{"formula": "Cd4MgSe2Te3 (0 1 0) surface", "sg": "Cm", "case": "4.5 Å film", "xc": "PBEsol+D3(BJ)", "theoretical lowest direct bandgap [eV]": 2.383}
{"formula": "AuSr2N", "sg": "P21/m", "xc": "r²SCAN", "Hill-averaged shear modulus GH [GPa]": 24.76, "aggregate Young's modulus Y (VRH) [GPa]": 63.98, "ν (Hill average)": 0.292, "polycrystalline longitudinal sound velocity [km s⁻¹]": 3.517, "polycrystalline transverse sound velocity [km s⁻¹]": 1.906, "Debye temperature from elastic constants [K]": 221.0}